Computed values

With DFT (r2SCAN), we obtain for monoclinic Na₂Er₂B₂TeO₁₀ (P2₁/c) (at a temperature of 300 K) a single-grain lattice thermal conductivity κ_l (a axis, 100 nm grain) of 2.0 W/(m·K), a single-grain lattice thermal conductivity κ_l (b axis, 100 nm grain) of 2.4 W/(m·K) and a single-grain lattice thermal conductivity κ_l (c axis, 100 nm grain) of 3.2 W/(m·K). With DFT (r2SCAN), we obtain for tetragonal CaAu₂O₄ (I4₁/a) (remark: without LO-TO splitting) a highest optical phonon frequency at Γ of 625 1/cm. With DFT (r2SCAN), we obtain for tetragonal Mg₂RuO₄ (P4₁22) an energy above the convex hull of 35 meV per atom, a cohesive energy of 5.19 eV per atom and a calculated density of 4.69 g/cc. With r2SCAN+SOC, we obtain for holes in antiperovskite Sr3SnO (Pm-3m) (remark: The undoped crystal's own electrons and holes change the coefficient by 10 μV/K or more up to 10¹⁹ per cm³ at 300 K, up to 10¹⁹ at 600 K and up to 10²⁰ at 900 K, and the second set's often at heavier doping and lower temperature too. Those values hang on the gap, and on giving electrons and holes the same relaxation time. r2SCAN usually makes a gap too narrow. HSE06 gives these bands no gap) a thermoelectric power (TEP) at 900 K with doping of 1e+18 per cubic centimetre of 15 μV K⁻¹, a thermoelectric power (TEP) at 900 K with doping of 1e+19 per cubic centimetre of 50 μV K⁻¹ and a thermoelectric power (TEP) at 900 K with doping of 1e+20 per cubic centimetre of 118 μV K⁻¹. Calculations on tetragonal BaPr₂ZnS₅ (I4/mcm) (at a temperature of 300 K) with DFT (r2SCAN) yield a frequency at 50% cumulative lattice thermal conductivity of 40 1/cm and a frequency at 90% cumulative lattice thermal conductivity of 133 1/cm. Calculations on cubic Sr₂P₇Br (P2₁3) with DFT (r2SCAN) yield a formation energy per atom of -0.86 eV per atom. Experiment gives CaMg3(CO3)4 (R32) a refractive index of 1.615 (huntite, at 589 nm, single value for anisotropic crystal). Calculations on rhombohedral CaMg₃(CO₃)₄ (R32) with DFT (r2SCAN) yield an ion-clamped dielectric constant of 2.64, an ε_ion of 5.38, a refr. index of 1.62, a birefringence of 0.167, a reflectivity below the band gap of 0.057 and an optical polarizability of 17.1 Å³ per formula unit. With DFT (r2SCAN), we obtain for monoclinic Na₂ZnGe₂S₆ (Cc) a mean on-site interatomic force constant (IFC) for Na of 26 N/m, a mean on-site interatomic force constant (IFC) for Zn of 107 N/m, a mean on-site interatomic force constant (IFC) for Ge of 270 N/m and a mean on-site interatomic force constant (IFC) for S of 139 N/m. Calculations on orthorhombic SrGe₂O₅ (Cmce) with DFT (r2SCAN) (remark: without LO-TO splitting) yield a highest optical phonon frequency at Γ of 897 1/cm. Calculations on tetragonal ZnCN₂ (zinc cyanamide) (I-42d) with DFT (r2SCAN) yield a maximum Pockels coefficient r_max of 1.13 pm/V, a maximum electro-optic figure of merit n³r of 5.75 pm/V and a largest n³r divided by the dielectric constant along the field of 0.87 pm/V. Calculations on triclinic NaTiSi₂O₆ (P-1) with r2SCAN+U and HSE06 yield a largest ω_LO among the polar modes of 1164 1/cm. Calculations on orthorhombic SrGe₂B₂O₈ (Pnma) (at a temperature of 600 K) with DFT (r2SCAN) yield a median free path ℓ of the phonons that carry heat of 14 nm, a median speed of heat-carrying phonons of 3.1 km/s and a median relaxation time of heat-carrying phonons of 4.4 ps.